Simulation summary

Formula	System	Theory	Remark	Core-level Ru 3d5/2 binding energy (from the Fermi level, calibrated to one measured line) [eV]	Core-level Ru 3d5/2 binding-energy shift (relative to the substrate's own line) [eV]
bare Ru(0001)	surface Ru atom (bonded to 9 Ru, and to Ti of the adsorbate; level with the adsorbate-free surface's top heavy atom) beside the adsorbed product of the step Ti(NMe2)4 → Ti(NMe2)3* + NMe2*, coverage 0.99 per nm²	PBEsol ΔSCF on r2SCAN+rVV10 geometries	its lab check passed, but had no case like this; the product may have lower forms	279.59	-0.41